Simulation summary

| compound | symmetry | method | average Bader charge of Zr [e] | average Bader charge of Pt [e] | average Bader charge of Cu [e] |
|---|---|---|---|---|---|
| ZrPt2Cu | P4/mmm, No. 123 | DFT (r2SCAN) | 1.89 | -1.04 | 0.19 |